First-principles data

RPBE gives OH adsorbed on the clean Ta(110) surface (0.81 intact molecules per nm²) (remark: at best metastable, as a reacted form is lower in r2SCAN+rVV10) a shortest adsorbate–surface O–Ta distance of 2.24 Å.
DFT (r2SCAN) predicts that a nearest-neighbor Vac_O–N_O pair in monoclinic hafnium(IV) oxide (net charge +1, at one O lattice position having 3 Hf atoms 2.04 to 2.14 Å away and another having 4 Hf atoms 2.14 to 2.25 Å away) (remark: such values missed their lab check) has an initial-state O 1s core-level binding energy shift relative to the pristine crystal for an atom 3.0 Å from the defect center (higher value of 2 inequivalent site types at that distance) of 0.33 eV, a ΔE_B(O 1s) w.r.t. perfect bulk (initial-state approx., 1 atom, 3.3 Å from defect center) of 0.27 eV, a ΔE_B(O 1s) w.r.t. perfect bulk (initial-state approx., 1 atom, 3.4 Å from defect center) of 0.35 eV, a ΔE_B(O 1s) w.r.t. perfect bulk (initial-state approx., 1 atom, 3.9 Å from defect center) of 0.49 eV, a ΔE_B(O 1s) w.r.t. perfect bulk (initial-state approx., 1 atom, 4.0 Å from defect center) of 0.35 eV and a ΔE_B(O 1s) w.r.t. perfect bulk (initial-state approx., 1 atom, 5.0 Å from defect center) of 0.58 eV.
DD-r2SCAN + one-dimensional multiphonon theory with HSE06 coupling gives W_Si in 4H-carborundum (#186) (Si(k) site, total magnetization 1 μ_B (q = +1) and 2 μ_B (q = 0)) (remark: from an extrapolated curve; other routes probably dominate; such values missed their lab check badly, and real capture can be far faster) a direct NMP hole capture cross section, 300 K, charge state 0 of 3.9e-24 cm².
transition-state theory on rev-vdW-DF2//r2SCAN+rVV10 gives RuO4 adsorbed on a full inhibitor layer of acetic acid (bound by AcOH + NH2* → C2H3O2* + NH3; 4.3 per nm²) on amorphous Si₃N₄ with surface densities of 4.3 NH₂ and 4.3 NH per nm² (1.16 nm² periodic slab model) (remark: not checked against measurements; one patch of a glass that a learned potential made; the slab has a lower form; with estimated vibrations) an Arrhenius desorption activation energy of the intact molecule at 250 °C of 0.43 eV, a base-10 logarithm of the rate constant for desorption of the intact molecule in s⁻¹ at 150 °C of 10.3, a base-10 logarithm of the rate constant for desorption of the intact molecule in s⁻¹ at 250 °C of 11.3 and a base-10 logarithm of the rate constant for desorption of the intact molecule in s⁻¹ at 350 °C of 11.9.
PBEsol on rescaled r2SCAN geometries predicts that an extra O atom in amorphous Ta4N (mean over cells, without zero-point energy) (remark: not checked against measurements; for H in metallic glasses such barriers are mostly above the measured ones; a learned potential made the glass) has an E_a per atom for permeation from triplet O₂(g) of -2.25 eV.
transition-state theory on HSE06-D3(BJ)//r2SCAN+rVV10 predicts that the reaction PH2(tBu) → PH2* + tBu* (opening one of the surface's Si-O bonds; PH2(tBu) = (tert-butyl)phosphine) on dehydrated a-SiO₂ (1.4 free OH nm⁻², strained and exposed Si) (at a gas pressure of 10 Pa, in a 1.45 nm² simulation cell) (remark: r2SCAN+rVV10 missed its lab check on sticking probabilities; one patch of a glass that a learned potential made; the product can fall back, so it assumes a further step that takes 1 s; the slab has a lower form; with estimated vibrations) has a log10 of the site-normalized net reaction rate in s⁻¹ at 150 °C, with competing channels neglected of -9.0, a log10 of the site-normalized net reaction rate in s⁻¹ at 250 °C, with competing channels neglected of -6.2, a log10 of the site-normalized net reaction rate in s⁻¹ at 350 °C, with competing channels neglected of -7.0 and a log10 of the site-normalized net reaction rate in s⁻¹ at 450 °C, with competing channels neglected of -7.8.
ωB97M(2) with measured sublimation enthalpies and rev-vdW-DF2's formation energy of the solid gives the reaction Ni(iPr-dad)2(g) + 1/3 Si3H8(g) → NiSi(s) + 10/3 CH3CHCH2(g) + 2 CH3CN(g) + 2 HCN(g) + 10/3 H2(g) (iPr-dad: 1,4-diisopropyl-1,4-diazabutadiene) (remark: the same calculation in ωB97M-V missed its lab check) an enthalpy change of the reaction at 298 K of 3.85 eV.
DFT (LDA) predicts that tetragonal (P42/nmc) HfO2 with Y on 6.25% of the cation sites and compensating vacancies on 1.56% of the O sites (clamped to the polar phase's (111) plane at +1% biaxial strain, in its own lowest orientation, one quasi-random Hf30Y2O63 cell) (remark: not checked against measurements; the tetragonal cell is distorted, and is tetragonal only on average) has a shortest cell edge in the pseudocubic setting of 5.040 Å, a median of the three pseudocubic lattice parameters of 5.049 Å and a longest pseudocubic lattice parameter of 5.112 Å.
DFT (LDA) gives Zr-doped wurtzite AlN with Zr on 6.25% of cation sites and charge-compensating vacancies on 2.08% of cation sites (σ = 0, Al₄₄Zr₃N₄₈ SQS (one configuration), lowest path found for P reversal of 48 f.u., no constraint on the path) (remark: not checked against measurements) a barrier height for polarization switching of 79.2 meV per formula unit.
ωB97X-D3(BJ) gives gaseous VI4⁻ (triplet, anion of: vanadium tetraiodide) a V–I distance (center to ligand) of 2.559 Å, a smallest ∠(I–V–I) of 109 deg and a largest ∠I–V–I of 110 deg.
ωB97M-V//ωB97X-D3(BJ) predicts that the gas-phase dissociation SiH2(NsBu2)⁺ → SiH(NsBu2)⁺ + H (remark: not checked against measurements) has a dissociation energy at 0 K of 3.80 eV.
PBEsol + Landauer transport gives Σ3 (112)[11̄0] symmetric tilt grain boundary of CsCl-structured RuAl with F in interstitial sites (segregant areal density 2.29 nm^-2) (remark: the same calculation in r2SCAN missed its lab check on pure metals' clean boundaries; may not be converged) a solute-induced increase in specific grain boundary resistance of 0.275 fΩ m², a RA of 0.898 fΩ m², an average reflection probability R of 55.1 % and a Landauer conductance divided by cross-sectional area of 0.6140 ×10¹⁵ S/m².
DFT (r2SCAN) predicts that a nearest-neighbor Vac_N–In_Ga pair in hexagonal gallium mononitride (q = +1) (remark: such values missed their lab check) has an initial-state N 1s core-level binding-energy shift relative to the perfect crystal, averaged over 3 atoms 2.6 Å from the defect center of 0.20 eV, a ΔE_B(N 1s) w.r.t. perfect bulk (initial-state approx., 1 atom, 3.1 Å from defect center) of 0.62 eV, an initial-state N 1s core-level binding-energy shift relative to the perfect crystal, averaged over 3 atoms 3.3 Å from the defect center of 0.57 eV, an initial-state N 1s core-level binding-energy shift relative to the perfect crystal, averaged over 2 atoms 3.7 Å from the defect center of 0.63 eV and an initial-state N 1s core-level binding-energy shift relative to the perfect crystal, averaged over 2 atoms 3.9 Å from the defect center of 0.60 eV.
rev-vdW-DF2//r2SCAN+rVV10 predicts that the ligand transfer F* + Hacac → acac* + HF, which hands acac to a top Zr atom (originally bonded to 6 F) on (1̄11)-oriented β-ZrF₄ surface (in-plane supercell area: 1.80 nm2) (remark: r2SCAN+rVV10 missed its lab check on barriers; a higher saddle may lie on the way; the barrier may be largely the molecule's release from another site) has a barrier height measured from the adsorbed state of 0.99 eV, an energy of the TS referenced to the separated reactants of -0.30 eV, a reverse barrier from the adsorbed products of 0.05 eV and an overall barrier including desorption (largest rise from any state to a later one) of 1.04 eV.
r2SCAN+rVV10 gives tetrakis(tert-butoxo)hafnium adsorbed on a full inhibitor layer of pyridine (bound by pyridine → pyridine*; 2.5 per nm²) on clean Ru(0001) (1.57 nm² periodic slab model) a minimum molecule–inhibitor H–H distance of 2.03 Å, a vertical position of the precursor's Hf atom relative to the topmost non-hydrogen atom of the unperturbed layer, positive above of 3.7 Å and a net QTAIM (Bader) charge of the adsorbed species of 0.00 e.
PBEsol on rescaled r2SCAN geometries predicts that H bound to the Ni vacancy in cubic trinickel silicide (#221) (H adjacent to 5 Ni, relative to the vacancy-free host and H₂ gas, pure Ni as reservoir for the removed Ni) (remark: not checked against measurements) has a solution energy without ZPE correction of 0.97 eV and a heat of solution with the ZPE correction calculated in r2SCAN of 1.01 eV.
LAK gives hexagonal rhodium boride (Rh₅B₄) (#194) (geometry optimized at the r²SCAN level) a product of bulk resistivity and electron mean free path for current along a, with constant mean free path of 16.4 ×10⁻¹⁶ Ω m², a product of bulk resistivity and electron mean free path for current along c, with constant mean free path of 14.6 ×10⁻¹⁶ Ω m² and a resistivity-mean free path product ρλ in the constant-λ approximation (from the orientationally averaged conductivity) of 15.8 ×10⁻¹⁶ Ω m².
rev-vdW-DF2 on r2SCAN+rVV10 geometries gives one Ga atom on free-standing monolayer 1H-MoS2 with a 21.8° tilt boundary of pentagons and heptagons, with Mo-Mo bonds (remark: not checked against measurements; assumes that the spin changes freely; leaving the opening costs more) an out-of-plane migration barrier through the layer from the landing site of 0.58 eV.
HSE06-D3//r2SCAN+rVV10 gives adsorbed Co(CO)₃(NO) on the hydroxylated (1̄11) surface of monoclinic ZrO₂, with 4.5 bridging OH groups per nm² (0.75 intact molecules per nm²) (remark: not checked against measurements) an adsorption energy E_ads (negative = exothermic) of -0.68 eV.
hybrid DFT (HSE06) predicts that a Si dangling bond (backed by three O) near the interface of SiO2 on Si(001) (model 4) (3.3 Å into the amorphous SiO2 from interface 1) (remark: one site in one model; its depth differs with its charge; this method missed its lab check) has a thermodynamic transition level ε(+1/0) relative to the Si valence band maximum of 0.83 eV.
transition-state theory on RPBE//r2SCAN+rVV10 gives the etch step HCl(g) → Cl (on 1 Al) + H (on 3 Al) (HCl breaking its H-Cl bond) on clean Al(111) (in-plane supercell area: 1.10 nm2) (remark: not checked against measurements) a log10 of the rate in s⁻¹ at which a free site reacts over the barrier with the gas at 1 Torr, 25 °C of -1.7, a log10 of the rate in s⁻¹ at which a free site reacts over the barrier with the gas at 1 Torr, 250 °C of 0.6 and a log10 of the rate in s⁻¹ at which a free site reacts over the barrier with the gas at 1 Torr, 600 °C of 2.0.
DFT (r2SCAN) predicts that an O atom (bonded to 2 Ga and 2 Zn; to 1 Ga and 2 Zn without the defect; 2.44 Å from the defect) at interstitial H (charge -1; as H on metal; nearest metals Ga at 1.6 Å, Zn at 1.8 Å, Zn at 2.8 Å, Ga at 2.9 Å and Ga at 2.9 Å) in amorphous oxide of Ga and Zn in the atomic ratio 1:2 (remark: such values missed their lab check; a learned potential made the glass; usually not the lowest form at this charge) has a ¹⁷O NMR quadrupolar coupling parameter C_Q of 3.26 MHz and an electric-field-gradient (EFG) asymmetry η of 0.74.
PBE0-D3(BJ) gives gaseous Co(allyl)(CO)3 a shortest Co-C distance, centre to ligand of 1.755 Å, a longest center-to-ligand Co-C distance of 2.070 Å, a partial charge on the central Co from IAO population analysis of 0.68 e and a net atomic charge of the central cobalt atom by Bader partitioning of 0.58 e.
rev-vdW-DF2 predicts that the dissociation step *Al(CH₃)F → *AlF + *CH₃ on the (111) facet of Mo (remark: this method puts whole depositions too far uphill) has a reaction energy with each species adsorbed separately of 0.00 eV.